DFT results

Within r2SCAN+rVV10, NaSc6RuI12 (space group R-3, No. 148) is found to have a net moment of 0.0 μB per atom.
AlZr2O4(AsO4) (space group I-4, No. 82) was studied in DFT (r2SCAN), where its net moment equals 0.0 μB per atom.
RePt3 (space group R-3m) was studied in r2SCAN+rVV10, where its net moment equals 0.0 μB per atom.
Within DFT (r2SCAN), Nb6GaC4 (space group Cmcm, No. 63) is found to have a net moment of 0.0 μB per atom.
Within HSE06+D3, AsSBr (space group P21/c, No. 14) is found to have a net moment of 0.0 μB per atom.
Sc2NbGaC2 (space group P63/mmc, No. 194) was studied in DFT (r2SCAN), where its net moment equals 0.0 μB per atom.
Within r2SCAN+U, La2NiGaO6 (space group C2/m) is found to have a net moment of 0.1 μB per atom.
calciolangbeinite (K2Ca2(SO4)3) (space group P212121, No. 19) was studied in DFT (r2SCAN), where its net moment equals 0.0 μB per atom.
Within DFT (r2SCAN), Gd3Si2O6Cl5 (space group C2/m) (remark: the magnetic order is undecided) is found to have a net moment of 0.0 μB per atom.
Within DFT (r2SCAN), NbW2B3 (space group Cmcm) is found to have a net moment of 0.0 μB per atom.
CsGd2Ru8Si4As4 (space group P4/mmm, No. 123) was studied in DFT (r2SCAN) (remark: the magnetic order is undecided), where its net moment equals 0.0 μB per atom.
Within DFT (r2SCAN), sodium bismuthate (space group Pnma, No. 62) is found to have a net moment of 0.0 μB per atom.
ScTe2 (space group P-3m1, No. 164) was studied in rev-vdW-DF2, where its net moment equals 0.0 μB per atom.
MgSiF6 (space group Fm-3m) was studied in DFT (r2SCAN), where its net moment equals 0.0 μB per atom.
Mn(H2PO4)2 (space group C2/c, No. 15) was studied in r2SCAN+U+rVV10, where its net moment equals 0.0 μB per atom.
β-Li2TiO3 (space group C2/c) was studied in DFT (r2SCAN), where its net moment equals 0.0 μB per atom.
Within DFT (r2SCAN), Ba8GdZrTi5TaO24 (space group Cm) (remark: the magnetic order is undecided) is found to have a net moment of 0.2 μB per atom.
In2Se5 (space group P21/m, No. 11) was studied in r2SCAN+rVV10, where its net moment equals 0.0 μB per atom.
Within DFT (r2SCAN), Ni3PdSi4 (space group P21/m) is found to have a net moment of 0.0 μB per atom.
MgNiO2 (space group P4/mmm, No. 123) was studied in r2SCAN+U, where its net moment equals 0.0 μB per atom.
FeNb2O3 (space group P4/mmm, No. 123) was studied in DFT-PBEsol, where its net moment equals 0.0 μB per atom.
NiPd4Pt3 (space group I4/mmm, No. 139) was studied in DFT (r2SCAN), where its net moment equals 0.0 μB per atom.
Within DFT (r2SCAN), MoOsB4 (space group Pnma, No. 62) is found to have a net moment of 0.0 μB per atom.
Within hybrid DFT (HSE06), magnesium metastannate (space group R3c, No. 161) is found to have a net moment of 0.0 μB per atom.
K2Mg5SnO8 (space group R-3m, No. 166) was studied in r2SCAN+rVV10, where its net moment equals 0.0 μB per atom.
CuC2N3 (space group Cmcm) was studied in r2SCAN+rVV10, where its net moment equals 0.0 μB per atom.
Within DFT (r2SCAN), RaY2Se4 (space group Pnma) is found to have a net moment of 0.0 μB per atom.
K2MgBeP2 (space group Ibam, No. 72) was studied in DFT (r2SCAN), where its net moment equals 0.0 μB per atom.
Within r2SCANh, Cu2Mg13O16 (space group C2/m, No. 12) (remark: the magnetic order is undecided) is found to have a net moment of 0.1 μB per atom.
Sm2Pt3Ge5 (space group Ibam, No. 72) was studied in DFT (r2SCAN) (remark: 4f moments left out), where its net moment equals 0.0 μB per atom.
Within DFT (r2SCAN), nickel dicyanamide (space group P42/mnm, No. 136) is found to have a net moment of 0.2 μB per atom.
Within DFT (r2SCAN), Ca2Cu9Ti8Ru4O36 (space group Immm, No. 71) (remark: the magnetic order is undecided) is found to have a net moment of 0.1 μB per atom.